Computed values

1. ScInAlN3 [P3m1], (11-20) surface, 9.4 Å film: PET-OMAD-S (machine-learned potential) surface energy per unit area 2.15 J/m2
2. MnP-type nickel monosilicide [Pnma, #62], (100) face, 5.2 Å thick: PET-OMat-S (machine-learned potential) surface energy per unit area 1.96 J/m2
3. TaW [Cmmm, #65], (100) face, 14.4 Å thick: EAM (force field) surface energy per unit area 2.65 J/m2
4. WMo2C3 [P-6m2, #187], (11-20) face, 5.8 Å thick: LDA surface energy per unit area 4.08 J/m2